First-principles data

BiScS₃ [P2₁/m], missing Bi atom (V_Bi) by r2SCAN+rVV10 with HSE06 band edges (remark: further charges may be stable) → emission width at 300 K (hole capture at charge 0) 0.43 eV
SiSe₂ [P2₁/c], Se interstitial (Seᵢ) by r2SCAN+rVV10 with HSE06 band edges → emission width at 300 K (hole capture at charge -1) 0.57 eV
KSnO(PO4) [Pna21], N on O's site, site 4a at 0.01 0.49 0.42 by r2SCAN with HSE06 band edges → emission width at 300 K (hole capture at charge -1) 0.76 eV
Ba₂YTaO₆ [Fm-3m], missing Ba atom (V_Ba) by r2SCAN with HSE06 band edges (remark: further charges may be stable; The perfect crystal gains by a distortion that a defect or a carrier set off in another calculation, so it is probably unstable at 0 K, and these numbers are for the undistorted form) → emission width at 300 K (electron capture at charge -1) 0.69 eV